According to r²SCAN, against HSE06's band edges, the Na_i defect in rhombohedral perovskite BiAlO3 has a defect's donor level, below the conduction-band bottom of 0.38 eV, a defect's acceptor level, above the valence-band top of 3.76 eV and a defect's deepest level, from the nearer band edge of 0.38 eV.
At the r²SCAN+U level, FeMo(BO3)2 in R-3 shows a bulk modulus of 195 GPa.
At the HSE06 level, Lu8Hf3Se18 in C2/m, no. 12 shows a calculated band gap with spin-orbit coupling of 1.59 eV.
According to r²SCAN, the (0001) surface of CsCo3O6 in P63/mcm has a surface energy of 0.38 J/m2.
According to RPBE, the (010) surface of ScNi in Cmcm has an adsorption energy of H by RPBE of -0.62 eV.
At the r²SCAN level, PbB4O7 in Pmn21, no. 31 shows a calculated band gap of 4.80 eV.
At the r²SCAN level, the Mo3NiPt2(111) surface in Cmmm, no. 65 shows a surface energy of 2.62 J/m2.
At the r²SCAN level, Ti2Cd2O in P-3m1, no. 164 shows a volume of 15.4 Å³/atom.
At the r²SCAN+rVV10 level, CdIn2Sn2Se2S6 in Imm2, no. 44 shows a formation energy of -0.64 eV/atom.
At the r²SCAN level, BaYCuSe3 in P21/m, no. 11 shows a shear modulus of 28 GPa and a Young's modulus of 70 GPa.
According to r²SCAN+rVV10, ordered In0.5Ga1.5S3 in Pc, no. 7 has a bulk modulus of 37 GPa.
At the r²SCAN level, Na2Li2Zn3S5 in R3m, no. 160 shows a net magnetic moment of 0.00 μB/atom.